DFT results

An O atom (bonded to 1 In, 1 Ga and 2 Zn; 3.49 Å from the defect) at an O vacancy (charge +2; the missing O was bonded to 1 In, 2 Ga and 1 Zn; nearest metals Zn at 2.4 Å, Ga at 2.5 Å, In at 2.8 Å, Ga at 2.9 Å and Ga at 3.5 Å) in a-In–Ga–Zn–O with cation ratio In:Ga:Zn = 3:2:1 was studied in r2SCAN (remark: not checked against measurements; a learned potential made the glass; without the cell's charged background, about 0.2 eV higher per unit of positive charge; with the core hole its sign may differ), where its initial-state ΔBE(O 1s) vs. the O mean in the defect-free film equals 0.59 eV and its change in the atom's initial-state O 1s binding energy on introducing the defect equals 0.04 eV.